Calculated properties

Cu₄SiGeSe₆ (Cm) by LDA (remark: doubtful: it includes the strain energy of another functional's geometry) -> mixing energy relative to Cu₂GeSe₃ and Cu₂SiSe₃ in the Imm2 structure -0.950 meV atom⁻¹